Computed values

InGaZnO4 in the amorphous state, O atom (neighbours Zn at 2.07 Å (which has 4 O), In at 2.20 Å (5 O), In at 2.29 Å (5 O), In at 2.36 Å (5 O); 2.4 Å from the defect) at an O vacancy holding one H (charge -1; as H on metal; the missing O was bonded to 3 In; nearest metals In at 1.9 Å, In at 2.0 Å, In at 2.2 Å, Zn at 3.0 Å and In at 3.1 Å) by HSE06 on r2SCAN geometries (remark: such values missed their lab check; a learned potential made the glass; it may ionize in a larger cell; metals trap two of the electrons, and in HSE06 such forms are almost never as stable as charge +1) → ¹⁷O C_Q 4.87 MHz, EFG asymmetry parameter η 0.48